Calculated properties

formula & symmetry & system & theory & E$_{strained}$ − E$_{unstrained}$ [meV atom⁻¹] & stress along the uniaxial loading direction (positive for tension) [GPa] \\
\hline
CdMgSSe & P3m1 & uniaxial strain ε = +2.4% along [11-20] & PET-OMAD-S (machine-learned potential) & 1.854 & 0.984 \\